* Hf$_6$CN$_2$ (P4$_2$/mnm): DFT-r2SCAN net spin moment 0.00 μ_B/atom
* NbMo$_3$B$_4$ (Amm2): DFT-r2SCAN formation energy from the elements -0.60 eV/atom
* RhInSb (F$\bar{4}$3m): DFT-r2SCAN calculated E$_{gap}$ 0.00 eV
* FeGa3 (P42/mnm), interstitial H: DFT-r2SCAN binding energy of a single interstitial H atom -0.44 eV, ΔV$_{rel}$(H_i) 5.1 Å3, M$_{tot}$(host cell + one H atom) − M$_{tot}$(host cell) 1 μB
* ferroelectric orthorhombic hafnium(IV) oxide, P$_\text{i}$ defect: the study of a defect (r2SCAN, against HSE06's band edges) defect formation enthalpy at mid-gap E$_F$ under the growth conditions most favourable to the defect 4.88 eV, formation energy of the interstitial with the Fermi level at midgap, referenced to the pure element 4.88 eV
* SrTiSi$_2$O$_7$ (Cmcm): r2SCAN+rVV10 elongation of the equilibrium crystal habit 1.13, largest {hkl} Wulff area fraction 49 %, weighted surface energy of the Wulff shape 1.00 J/m^2
* Ti2C (P42/mnm): DFT-r2SCAN average volume per atom 13.1 Å3/atom
* Ni$_3$RuSi$_4$ (R3): DFT-r2SCAN formation energy from the elements -0.50 eV/atom
* Ba$_3$Ge$_5$ (Cmcm): DFT-r2SCAN average volume per atom 29.2 Å3/atom
* C36 MgNi$_2$(10$\bar{1}$0) slab (P6$_3$/mmc): RPBE energy of oxygen adsorption with the revised Perdew–Burke–Ernzerhof (RPBE) functional -0.82 eV, energy of adsorption of CO (GGA-RPBE) -1.93 eV, RPBE adsorption energy of O relative to that of CO 1.10 eV
* Sr$_3$LaNb$_3$O$_{12}$ (R3): DFT-HSE06 formation energy from the elements -3.10 eV/atom
* Th$_5$CSb$_3$(10$\bar{1}$0) slab (P6$_3$/mcm): DFT-r2SCAN workfunction 3.64 eV
* Er$_2$CBi (P6$_3$/mmc): DFT-r2SCAN shear modulus 49 GPa, Young's modulus 123 GPa
* Al8Ge (I4/mmm), (411) surface: DFT-r2SCAN surface energy γ 0.92 J/m^2
* Hf$_2$Ni$_2$Pd (I4/mmm): DFT-r2SCAN net spin moment 0.00 μ_B/atom
* KPt$_2$Se$_3$ (P$\bar{3}$m1): DFT-r2SCAN shear modulus 14 GPa, Young's modulus 37 GPa
* Fe4Pt (I4/m): DFT-r2SCAN net spin moment 2.38 μ_B/atom
* ZrFe$_6$Sn$_6$ (P6/mmm): DFT-r2SCAN formation energy from the elements -0.04 eV/atom
* Ba7PdTa16O48 (P31m): B3LYP (remark: the magnetic order is undecided) maximum on-site magnetic moment 1.26 μB, net magnetization 0.02 T
* TiV$_2$O$_4$ (P$\bar{1}$): r2SCANh maximum on-site magnetic moment 1.94 μB, net magnetization 0.00 T, energy change from FM to the most stable non-FM ordering -64 meV per magnetic atom
* PdHf$_{14}$ZrO$_{32}$(1 1 $\bar{3}$) slab (P1): DFT-r2SCAN surface energy γ 1.27 J/m^2
* CsUBr$_6$ (cesium hexabromouranate(V)) (R$\bar{3}$): r2SCAN+rVV10 (remark: the magnetic order is undecided) net spin moment 0.00 μ_B/atom
* TaFePd6 (P4/mmm), (201) surface: DFT-r2SCAN workfunction 4.93 eV
* Hg$_7$Cd$_{24}$PtTe$_{32}$ (P2): r2SCAN+rVV10 net spin moment 0.00 μ_B/atom